- Rb2Tl4O7 (P-31m): r2SCAN shifted to the HSE06 gap refractive index in the long-wavelength limit 2.30, ε∞ 5.27, n(589 nm) 2.46, birefringence in the long-wavelength limit 0.084, birefringence Δn at 589 nm 0.174, direct-transition absorption onset at α = 1 × 10⁴ cm⁻¹ 1.40 eV
- PbYCuS3 (Pnma): r2SCAN shifted to the HSE06 gap with spin–orbit coupling refractive index in the long-wavelength limit 2.92, ε∞ 8.52, n(589 nm) 3.35, birefringence in the long-wavelength limit 0.104, birefringence Δn at 589 nm 0.171, direct-transition absorption onset at α = 1 × 10⁴ cm⁻¹ 2.34 eV
- K2HgCdBr6 (R3): r2SCAN+rVV10 shifted to the HSE06 gap refractive index in the long-wavelength limit 2.02, ε∞ 4.07, n(589 nm) 2.19, birefringence in the long-wavelength limit 0.015, birefringence Δn at 589 nm 0.036, direct-transition absorption onset at α = 1 × 10⁴ cm⁻¹ 2.32 eV
- KNa5H6 (C2/m): r2SCAN shifted to the HSE06 gap refractive index in the long-wavelength limit 1.65, ε∞ 2.71, n(589 nm) 1.70, birefringence in the long-wavelength limit 0.004, birefringence Δn at 589 nm 0.005, Abbe number (νd) 18
- C6H13Cl2Fe2NO11 (Cc): r2SCAN+U+rVV10 shifted to the HSE06 gap refractive index in the long-wavelength limit 1.65, ε∞ 2.71, n(589 nm) 1.68, birefringence in the long-wavelength limit 0.039, birefringence Δn at 589 nm 0.050, Abbe number (νd) 22
- Tl3AcAs2O6 (P-3m1): r2SCAN shifted to the HSE06 gap refractive index in the long-wavelength limit 2.15, ε∞ 4.62, n(589 nm) 2.24, birefringence in the long-wavelength limit 0.049, birefringence Δn at 589 nm 0.078, Abbe number (νd) 17
- SrCaZr2O6 (Cmmm): r2SCAN shifted to the HSE06 gap refractive index in the long-wavelength limit 1.98, ε∞ 3.94, n(589 nm) 2.02, birefringence in the long-wavelength limit 0.018, birefringence Δn at 589 nm 0.018, Abbe number (νd) 37
- CsNaVCl6 (C2): r2SCAN+U+rVV10 shifted to the HSE06 gap refractive index in the long-wavelength limit 1.75, ε∞ 3.05, n(589 nm) 1.83, birefringence in the long-wavelength limit 0.034, birefringence Δn at 589 nm 0.060, direct-transition absorption onset at α = 1 × 10⁴ cm⁻¹ 2.58 eV